With DFT (r2SCAN), we obtain for CoPd6Pt in C2/m a total magnetic moment per atom of 0.56 μB per atom.

Calculations on FeNi7Rh2 in P-1 with DFT (r2SCAN) yield a total magnetic moment per atom of 0.99 μB per atom.